In the lab, NiAl (Pm-3m) shows a = 2.88 Å (B2, kappa-iii precipitate in cast nickel-aluminium bronze). We ran r2SCAN on cubic nickel monoaluminide [Pm3̄m] and found that its lattice parameter along the a axis is 2.860 Å. When an O atom (bonded to 1 In, 1 Ga and 2 Zn; 3.38 Å from the defect) at interstitial H (charge +1; as a hydroxyl; nearest metals Ga at 2.4 Å, Zn at 2.5 Å, Ga at 2.5 Å, Ga at 2.8 Å and In at 2.9 Å) in amorphous multicomponent oxide with In, Ga and Zn cations in a mole ratio of 2:2:1 is calculated with r2SCAN (remark: not checked against measurements; a learned potential made the glass; includes a lasting rearrangement of the glass; without the cell's charged background, about 0.2 eV higher per unit of positive charge; with the core hole its sign may differ), the O 1s XPS binding energy shift (initial-state approximation) referenced to the mean of all O sites in the defect-free film is 0.04 eV and the initial-state O 1s core-level shift (CLS) from the same atom's binding energy in the pristine structure is -0.47 eV. We ran r²SCAN+rVV10 on rescaled rev-vdW-DF2 geometries on Ta(110) with one Ta atom 2.2 Å below the surface replaced by Sn (remark: the same calculation in rev-vdW-DF2 missed its lab check on pure metals) and found that its ΔE_sub for host + α-Sn(s) → Sn-substituted host + Ta(s) is 0.13 eV and its energy of the impurity at this site relative to the same kind of site 4.6 Å deep (negative means more stable here) is 0.55 eV. We ran HSE06-D3(BJ)//r²SCAN+rVV10 on Ge2H6 adsorbed on Ge(100)-(2×1):H with one H per dimer atom (1.28 nm² supercell) (remark: not checked against measurements) and found that its molecular adsorption energy (negative if bound) is -0.57 eV. When aqueous [Bi(C5H7O2)(H2O)6]²⁺ (square antiprismatic, singlet, ligand bound by 2 carbonyl O; ligand, in any protonation state: acetylacetonate) is calculated with ωB97M-V/SMD//B3LYP-D4 with no outer waters, the net atomic charge of bismuth from intrinsic atomic orbitals is 1.80 e, the intrinsic atomic orbital charge on the acetylacetonate ligand is -0.49 e, the average H2O ligand charge (IAO) is 0.11 e and the charge of the most positive hydrogen atom in the intrinsic atomic orbital basis is 0.433 e. When copper at the coincidence-lattice interface of ruthenium (0001) with the nitrogen-terminated (111) face of TiN (one solute atom per 1.01 nm², with TiN strained 0.3% and 0.3% to fit a 16:13 surface-cell match at 13.9° rotation) is calculated with RPBE (remark: the same calculation in r2SCAN missed its lab check; an idealized interface, with no sites tried inside the TiN), the Rice-Wang change in work of separation per solute atom, solute on the Ru fracture surface (negative if embrittling) is -0.06 eV. When magnesium at the indium position adjacent to an indium vacancy defect in bixbyite indium oxide [Ia3̄] (charge 0, spin 1, on the In site with 6 O at a mean 2.18 Å and the In site with 6 O at a mean 2.19 Å, about C1 symmetry, nucleus: O with 1 O at 1.21 Å, 1.21 Å from the atom with the most spin) is calculated with HSE06, the isotropic part of the ¹⁷O hyperfine tensor is -41.2 MHz, the b(¹⁷O) in A∥ = a + 2b is 44.6 MHz, the ¹⁷O quadrupole coupling constant is -9.06 MHz, the ηQ is 0.13, the net spin within the atom's Voronoi cell is 0.948 electrons and the integrated s spin density inside the atomic PAW sphere is 0.015 electrons. We ran r²SCAN+rVV10 on the reaction Sr(C2H5)* + F* → Sr vacancy + SrF(C2H5)(g) at a top Sr atom (originally bonded to 7 F) on (111) SrF₂ surface (1.29 nm² surface cell) (remark: not checked against measurements) and found that its E_des of the etch product is 6.38 eV. When the surface reaction between Al(CH₃)₃* and MoO₂Cl₂* giving Al(CH₃)₃Cl* and MoO₂Cl* on molybdenum (111) is calculated with rev-vdW-DF2 (remark: this method puts whole depositions too far uphill), the reaction energy relative to isolated adsorbed species, without coadsorbate interactions is 0.96 eV. When surface dissociation of OH* to H* + O* on Ru(0001) precovered by oxygen (11.8 atoms nm⁻²) (surface cell area 1.02 nm²) is calculated with harmonic transition-state theory on optB88-vdW//rev-vdW-DF2 (remark: the same calculation in rev-vdW-DF2 missed its lab check on clean surfaces' barriers; the layer rearranges into a higher form than its reference, and a lower one may exist), the log10 kf(200 °C) in s⁻¹ is -0.4, the log10 kf(300 °C) in s⁻¹ is 1.9, the log10 kf(400 °C) in s⁻¹ is 3.6 and the log₁₀(k_−1/s⁻¹), reverse step, per site with θ = 1 for each reacting adsorbate, T = 300 °C is 5.5. When SiMe3Cl adsorbed on a free monolayer of WS2 (coverage 0.72 per nm², intact) is calculated with r²SCAN+rVV10 (remark: not checked against measurements), the E_slab+ads − E_slab − E_ads,free is -0.36 eV. When the reaction Cu(dmap)2* → Cu(CH3N(CH3)CH2CH(CH2)O)(dmap)* + H* on Al-terminated θ-CuAl2(001) precovered with 5.5 CH3 per nm² (1.83 nm² cell, dmap: 1-dimethylamino-2-propoxide) is calculated with RPBE//rev-vdW-DF2 (remark: the surface itself rearranges; the layer rearranges into a higher form than its reference, and a lower one may exist; it binds differently on the clean surface), the coverage-induced shift of the transition-state energy from its clean-surface value, both relative to the gas phase is 2.13 eV.